Task: estimate the PBEsol result for NbNiGe (P-62m).
Answer: formation energy -0.51 eV per atom

Task: estimate the PBEsol result for Hf₄AgZn (#123).
Answer: formation energy -0.16 eV per atom

Q: What does PBEsol give for Cs₂Pd₂PtSe₄ (#69)?
A: The formation energy is -0.73 eV per atom.

Task: estimate the LDA result for RbLi₂AsBr₆ (#148).
Answer: formation energy -1.43 eV per atom

Q: What does rev-vdW-DF2 give for SbAs₃O₄F₄ (#1) (remark: doubtful: it includes the strain energy of another functional's geometry)?
A: The formation energy is -1.74 eV per atom.

Q: What does PET-OMat-S (machine-learned potential) give for Hf₃TaC₂N₂ (#123)?
A: The formation energy is -1.32 eV per atom.

Q: What does LDA give for SiGe₂S₆ (#43) (remark: doubtful: it includes the strain energy of another functional's geometry)?
A: The formation energy is -0.50 eV per atom.

Q: What does SCAN give for In2AlP2As (I-4m2) (remark: doubtful: it includes the strain energy of another functional's geometry)?
A: The formation energy is -0.44 eV per atom.

Q: What does r2SCAN give for MgIn₂GeN₄ (#121)?
A: The formation energy is -0.38 eV per atom.

Q: What does r2SCAN give for Cu2ZnSiS2Se2 (C2)?
A: The formation energy is -0.58 eV per atom.

Task: estimate the MS0 result for RuCuAl₄ (#166).
Answer: formation energy -0.29 eV per atom

Task: estimate the WC result for MgIn₂PbCl₆ (#146) (remark: doubtful: it includes the strain energy of another functional's geometry).
Answer: formation energy -1.21 eV per atom

Task: estimate the mBEEF result for Ti₂Te (#194).
Answer: formation energy -0.34 eV per atom

Task: estimate the r2SCAN+SOC result for Cd₂ZrN₂ (#164).
Answer: formation energy -0.67 eV per atom

Task: estimate the r2SCAN result for ordered TlBr₀.₆I₀.₄ (#12).
Answer: formation energy -0.97 eV per atom

Q: What does PET-OMat-S (machine-learned potential) give for Ga4PAsSb2 (P3m1)?
A: The formation energy is -0.20 eV per atom.

Q: What does r2SCAN give for ScRhPt2 (P4/mmm)?
A: The formation energy is -0.99 eV per atom.

Q: What does r2SCAN+SOC give for ordered MgSnSe₁.₅Te₀.₅ (#8)?
A: The formation energy is -0.78 eV per atom.

Q: What does r2SCAN+D3(BJ) give for AuAsSe₄ (#2)?
A: The formation energy is 0.02 eV per atom.

Q: What does PET-MAD-S 1.6+D3(BJ) (machine-learned potential) give for CsK₂Cl₃ (#164)?
A: The formation energy is -2.31 eV per atom.

Task: estimate the SCAN+rVV10 result for La3Y3Al2C2 (Fmmm) (remark: doubtful: it includes the strain energy of another functional's geometry).
Answer: formation energy -0.39 eV per atom

Experiment gives GaSb (F-43m) a formation enthalpy of -41.8 kJ/mol (298 K).
Task: estimate the LDA result for gallium antimonide (#136).
Answer: formation energy -0.06 eV per atom

Q: What does r2SCAN give for copper niobate (#2) (remark: not the ground state)?
A: The formation energy is -2.39 eV per atom.

Task: estimate the RPA@r2SCAN result for VMoO2 (R-3m) (remark: doubtful: it includes the strain energy of another functional's geometry).
Answer: formation energy -1.59 eV per atom

Task: estimate the LDA result for La3Zn3SiGe2 (R32).
Answer: formation energy -0.69 eV per atom

Task: estimate the PET-OMAD-S+D3(BJ) (machine-learned potential) result for Hf₂ZrSSe₅ (#8).
Answer: formation energy -1.38 eV per atom

Q: What does PET-OMAD-S (machine-learned potential) give for CaAlSi (Imma)?
A: The formation energy is -0.39 eV per atom.

Q: What does PBEsol give for NiSn2 (Fm-3m)?
A: The formation energy is -0.24 eV per atom.

Q: What does AM05 give for SnGeSe₃ (#148)?
A: The formation energy is -0.20 eV per atom.

Q: What does r2SCAN+SOC give for Cd₃SnSe₄ (#121)?
A: The formation energy is -0.57 eV per atom.

Task: estimate the PET-OMAD-S (machine-learned potential) result for WTiSiGe3 (Cm).
Answer: formation energy -0.27 eV per atom

Task: estimate the r2SCAN result for BaSrAu2 (P4/mmm).
Answer: formation energy -0.76 eV per atom